Q: What does r2SCAN give for Sn2Cu [C2/c]?
A: The mean distance from the Sn site to its 12 nearest neighbours is 3.304 Å.